## ordered Mg0.5Zn0.5O (No. 6)
LDA results
remark: doubtful: the cell isn't fully relaxed
computed energy band gap: 1.80 eV
experimental value: Mg0.5Zn0.5O (alloy): band gap 4.5 eV (film)

## NbIr (No. 10)
PBEsol results
589 nm reflectivity: 57.16 %
n at 589 nm: 3.741
extinction coefficient k at 589 nm: 3.529
n at 193 nm: 1.381
extinction coefficient k at 193 nm: 2.877

## Y2Pd3ZnSi4 (No. 115), -2% (001) biaxial strain
HSE06 results
computed energy band gap: 0.00 eV

## Sn2SeSO10 (No. 5)
HSE06 results
computed Eg^dir: 4.283 eV